[r²SCAN+rVV10] CsPaI6 [R-3m]: energy of formation = -1.26 eV/atom
[r2SCAN] BaCa5Mg6 [Cmmm]: energy of formation = -0.06 eV/atom
[r2SCAN] Ba3Sr4Ca2 [C2/m]: energy of formation = 0.00 eV/atom
[r2SCAN] CeHgV2O8 [I-4m2]: energy of formation = -2.47 eV/atom